Computed values

Calculations on Pd6InSb (P4/mmm) with PET-OMAD-S (machine-learned potential) yield a lowest zone-center optical phonon frequency (negative if imaginary) of 68.44 1/cm.

With SevenNet-l3i5 (machine-learned potential), we obtain for Ge3Sn3C4 (#160) (remark: doubtful: it relaxed to a cell whose proportions differ from the given one's by over 8%) a lowest zone-center optical phonon frequency (negative if imaginary) of -43.53 1/cm.